Computed values

When Pd on Ga's site in wurtzite GaN (P63mc) (neutral, 3 unpaired electrons) is calculated with DFT-r2SCAN, the Pd displacement from the ideal lattice site is 0.01 Å.